Calculated properties

formula, space group, case, method, work function Φ [eV]
CuAgZr₄ (100), "C2/m, #12", 5.7 Å film, LDA, 4.14